First-principles data

Ta3In2C2 [P63/mmc] was studied in r2SCAN, where its density equals 12.16 g/cm³, its cohesive energy equals 6.74 eV/atom and its states at Fermi level equals 0.29 per eV per atom.
Within r2SCAN, LiHgAl3Si3O12 [P-1] is found to have a density of 4.54 g/cm³, an energy above competing phases of 45 meV/atom and a cohesive energy of 5.84 eV/atom.
Within r²SCAN+rVV10, CsAg2I3 [Cmcm] is found to have a density of 5.61 g/cm³ and a cohesive energy of 2.68 eV/atom.
Within r²SCAN+rVV10, RhAsSe [R3] is found to have a density of 8.10 g/cm³, an energy above competing phases of 21 meV/atom and a cohesive energy of 4.52 eV/atom. In the lab, RhAsSe (pyrite type, Pa-3) shows a density of 8.16 g/cm³ (298 K, X-ray density).